At the r²SCAN level, C on Si's site next to Hf on Si's site in α-quartz SiO2 (P3221) (charge 0, atom: O with 1 C at 1.36 Å and 1 Hf at 1.96 Å, 1.4 Å from the defect) shows a QTAIM atomic charge of O in the ground state of -1.24 e and an O Bader charge variation ΔQ with respect to the perfect lattice of 0.38 e. At the r²SCAN level, a Ga self-interstitial in InGaZnO₄ (#10) (Ga and Zn ordered in rows, charge +1, on the In site with 6 O at 2.15 to 2.21 Å, atom: O with 2 Ga at 2.01 Å, 1 In at 2.10 Å and 2 Zn at 2.20 to 2.45 Å, 2.1 Å from the defect) (remark: metastable, as the same atoms form a lower defect) shows a QTAIM atomic charge of O in the ground state of -1.32 e and an O Bader charge variation ΔQ with respect to the perfect lattice of -0.02 e. According to r²SCAN, a substitutional F impurity at the O site neighboring a substitutional In impurity at the Hf site in baddeleyite-type HfO₂ (charge state 0, at the O site coordinated by 3 Hf at 2.04–2.14 Å) has a Bader charge on a single O atom at 2.1 Å from the defect centre, the lower of 2 distinct values there of -1.35 e, a net Bader charge of one oxygen atom located 2.1 Å from the center of the defect, for the higher-valued of 2 kinds of site there of -1.28 e, a Bader effective charge of an individual O atom at a distance of 2.2 Å from the defect center of -1.28 e, a Bader effective charge of an individual O atom at a distance of 2.4 Å from the defect center of -1.33 e, a Bader effective charge of an individual Hf atom at a distance of 2.6 Å from the defect center of 2.65 e and a Bader effective charge of an individual Hf atom at a distance of 2.7 Å from the defect center of 2.67 e. According to r²SCAN, F on O's site next to Mg on In's site in bixbyite In2O3 (Ia-3) (charge 0, on the In site with 6 O at 2.18 Å) has a ⟨q_Bader⟩ over 2 O atoms at 2.2 Å from the defect centre of -1.33 e, a Bader effective charge of an individual O atom at a distance of 2.4 Å from the defect center of -1.33 e, a Bader effective charge of an individual O atom at a distance of 2.5 Å from the defect center of -1.33 e, a ⟨q_Bader⟩ over 2 In atoms at 2.8 Å from the defect centre of 1.93 e, a Bader effective charge of an individual In atom at a distance of 3.1 Å from the defect center of 1.94 e and a Bader effective charge of an individual O atom at a distance of 3.1 Å from the defect center of -1.34 e. According to r2SCAN on r2SCAN+rVV10 geometries, a surface O atom (bonded to 3 Al, and to Si of the adsorbate; 0.1 Å below the adsorbate-free surface's top heavy atom; one of 3 alike) beside reacted SiF2 (split into Si (on O) and 2 × F (on Al)) on bare α-Al2O3(0001) (coverage 0.73 per nm²) (remark: other products may be lower) has an atoms-in-molecules (AIM) charge on O in the ground state of -1.69 e, a Bader charge on O in the core-hole state, including the charge of the hole of -0.99 e and a max–min spread in initial-state O 1s chemical shifts among like atoms of 0.22 eV. According to r²SCAN, an O atom (bonded to 3 Ti at 2.21 to 2.28 Å and 2 Zr at 2.23 to 2.24 Å; 2.5 Å from the defect's centre; 1.4 Å outside the electrode's outer plane that the polarization points away from) at an O vacancy (3.8 Å into the orthorhombic Hf0.5Zr0.5O2 from the electrode's outer plane that the polarization points away from) in a stack of orthorhombic Hf0.5Zr0.5O2 between TiN(111) electrodes with 5.6 more O per nm² (remark: one small model of the interface; the oxide has a head-to-head domain wall) has an oxygen net charge from Bader partitioning of the ground-state density of -1.43 e. At the r²SCAN level, a vacancy of Zr in HfZrO4 (Pc) (polar orthorhombic phase, Hf and Zr in alternate (001) planes, charge -2, atom: O with 1 O at 1.49 Å and 1 Hf at 2.12 Å, 1.7 Å from the defect) shows a QTAIM atomic charge of O in the ground state of -0.63 e and an O Bader charge variation ΔQ with respect to the perfect lattice of 0.69 e.